With DFT-LDA, we obtain for a (11-20)-oriented trigonal RuIrPd surface (space group P3m1) (6.8 Å slab) (remark: doubtful: it includes the strain energy of another functional's geometry) a surface energy of 3.4 J/m².
With DFT-LDA, we obtain for a (100)-oriented tetragonal TaCoNi surface (space group I4mm) (4.7 Å slab) a work function of 4.1 eV.
With r2SCAN meta-GGA, we obtain for a neutral rhodium antisite on the platinum site in cubic ScRhPtZn (space group F-43m) (32-atom simulation cell) (remark: doubtful) a density of states within about 0.4 eV of the Fermi level of 0.278 states/eV per atom.
With HSE06 hybrid DFT, we obtain for a neutral fluorine interstitial in cubic SrCu3O4 (space group Pm-3n) (32-atom simulation cell) a density of states within about 0.4 eV of the Fermi level of 0.289 states/eV per atom.
Calculations on zirconium substituting for titanium in Cu3Au-type TiPt3 (1 in every 8 substituted) with GGA-PBEsol yield a density of states within about 0.4 eV of the Fermi level of 0.663 states/eV per atom.
With HSE06 hybrid DFT, we obtain for a neutral Ge-on-Al antisite (4-fold site) in LaAgAl4Ge2 (space group R-3m) (32-atom cell) a density of states within about 0.4 eV of the Fermi level of 0.243 states/eV per atom.
With r2SCAN meta-GGA, we obtain for the (100) surface of NbPd4 (space group I4/m) (9.4 Å film) a density of states within about 0.2 eV of the Fermi level of 0.632 states/eV per atom.
With GGA-PBEsol, we obtain for a (10-10)-oriented hexagonal Ti3Mo3Ge2Si surface (space group P-62m) (6.0 Å slab) a work function of 4.3 eV.